transition-state theory on PBEsol predicts that an isolated Cu adatom on 2 ML of pseudomorphic Ag on Pt(111) (remark: not checked against measurements; the added element's arrangement is assumed; only a scale, as the barrier is under 3 kT) has a rate per path of hopping in the easiest direction (25 °C) of 1.7e+11 s⁻¹, a rate per path of hopping in the easiest direction (100 °C) of 2.7e+11 s⁻¹, a rate per path of hopping in the easiest direction (250 °C) of 4.8e+11 s⁻¹ and a rate per path of hopping in the easiest direction (400 °C) of 6.6e+11 s⁻¹.
HSE06 on r2SCAN geometries gives an O atom (bonded to 3 Ga and 1 Zn; 3.05 Å from the defect) at an O vacancy (charge 0; the missing O was bonded to 2 Ga and 1 Zn; nearest metals Ga at 1.4 Å, Ga at 1.5 Å, Zn at 2.1 Å, Zn at 3.1 Å and Ga at 3.1 Å) in amorphous Ga-Zn oxide (Ga:Zn = 2:1) (remark: such values missed their lab check; a learned potential made the glass) a quadrupole coupling C_Q of ¹⁷O of -3.18 MHz.
r2SCAN predicts that a Ga vacancy near the interface of pseudomorphic Al0.25Ga0.75N on GaN(0001) (3.5 Å into the Al0.25Ga0.75N from interface 2, the N face, (000-1), of GaN against Al0.25Ga0.75N, at a site bonded to 4 N) (remark: one site in one model; one charge is only metastable; a broken-symmetry spin state; the same calculation in HSE06 missed its lab check) has a transition level above valence band of GaN (+1/0) of -0.05 eV.
r2SCAN predicts that GaAlAs2:Si (P-4m2, [Si] = 3.4×10²⁰ cm⁻³, 3.12% of Ga sites) (ordered alloy, neutral dopants in a periodic supercell, undoped r2SCAN lattice parameters, without SOC) (remark: not checked against measurements) has a number of free electrons per dopant of 1.
a collision-limit estimate on ωB97M-V//PBE0-D3(BJ) predicts that the gas-phase reaction Cr(CO)5(PH3) → Cr(CO)4(PH3) + CO (remark: not checked against measurements) has a log10 of an upper bound on the high-pressure rate constant in s⁻¹ (200 °C) of 0.5, a log10 of an upper bound on the high-pressure rate constant in s⁻¹ (300 °C) of 3.6 and a log10 of an upper bound on the high-pressure rate constant in s⁻¹ (400 °C) of 5.8.
RPBE at r2SCAN's lattice gives the vacancy–P complex (V_N–P_N) in GaN (charge 0, Cs symmetry, local vibrational mode: the 2nd highest of 3, mainly a stretch of Ga-P, in a phonon gap) (remark: its lab check passed, but had no case like this) a harmonic wavenumber of 445 cm-1.
HSE06 on r2SCAN geometries gives an In atom (with a share of the trapped electrons; neighbours O at 2.10, 2.17, 2.24, 2.37 and 2.49 Å; nearest metal In at 3.07 Å; 1.82 Å from the defect) at an O vacancy with one H 2.2 Å away (charge -1; as H on metal; the missing O was bonded to 2 In and 1 Zn; the metals nearest to the vacant site are In at 1.6 Å, In at 1.8 Å, Zn at 2.3 Å, In at 3.2 Å and In at 3.3 Å) in indium zinc oxide (amorphous, 1 In per 1 Zn) (remark: such values missed their lab check, which had only other elements; a learned potential made the glass; the structure isn't a minimum in HSE06; it may ionize in a larger cell; metals trap two of the electrons, and in HSE06 such forms are almost never as stable as charge +1) a quadrupole coupling C_Q of ¹¹⁵In of -250 MHz and a field-gradient asymmetry η of 0.78.
r2SCAN+rVV10 gives CF4 adsorbed at the bare TiN(111) surface terminated by Ti atoms (molecular adsorbate, areal density 1.08 nm⁻²) (remark: the slab's magnetism is unchecked; the slab's magnetism is probably much exaggerated) a net Bader charge on the adsorbate of -0.06 e, a work function change on adsorption of -0.17 eV and a magnitude of the adsorbate's Hirshfeld spin moment of 0.04 μB.
B2GP-PLYP-D3(BJ)//ωB97X-D3(BJ) predicts that the gas-phase dissociative electron attachment e⁻ + PtCpMe3 → PtCpMe2⁻ + CH3 (remark: not checked against measurements) has a thermochemical threshold energy at 0 K of 0.64 eV.
transition-state theory on rev-vdW-DF2//r2SCAN+rVV10 gives the reaction O-Zr(C5H5)(NMe2)2* + H2O → O-Zr(C5H5)(NMe2)(OH)* + HNMe2 (co-reactant's ligand exchange; following O-H* + ZrCp(NMe2)3 → O-Zr(C5H5)(NMe2)2* + HNMe2; the grafted Zr is bonded to one O and one OH of the surface) on amorphous HfO2 with 6.7 × 10¹⁴ OH groups/cm² (1.19 nm² supercell) (remark: r2SCAN+rVV10 missed its lab check on barriers; one patch of a glass that a learned potential made) a log10 of the rate of crossing the barrier in s⁻¹ (from the gas at 1 Torr, per free site, 100 °C) of 4.5, a log10 of the rate of crossing the barrier in s⁻¹ (from the gas at 1 Torr, per free site, 200 °C) of 3.9, a log10 of the rate of crossing the barrier in s⁻¹ (from the gas at 1 Torr, per free site, 300 °C) of 3.5, a log10 of the rate of crossing the barrier in s⁻¹ (from the gas at 1 Torr, per free site, 400 °C) of 3.2, a log10 of the rate constant of crossing the barrier in s⁻¹ (from the adsorbed state, 100 °C) of 5.4 and a log10 of the rate constant of crossing the barrier in s⁻¹ (from the adsorbed state, 200 °C) of 6.7.
RPBE on rescaled r2SCAN geometries gives an unsupported 1.12-nm-thick nanosheet with (110) faces, made of W [Im-3m] (5 layers of atoms, upper face decorated with ordered chlorine adatoms at an areal density of 7 nm⁻²) (remark: this method missed its lab check on elements' work functions) a work function (mean of the top and bottom faces) of 4.46 eV.
HSE06 on r2SCAN+rVV10 geometries predicts that Be-doped layered hexagonal ZnO (25% of cation sites, layers held flat) (lattice-matched in plane to wurtzite (0001), biaxially strained by -3%, one SQS supercell (Zn36Be12O48)) (remark: not checked against measurements) has a highest filled level relative to the wurtzite film's (aligned at the anions) of -0.08 eV and a lowest empty level relative to the wurtzite film's (aligned at the anions) of -0.33 eV.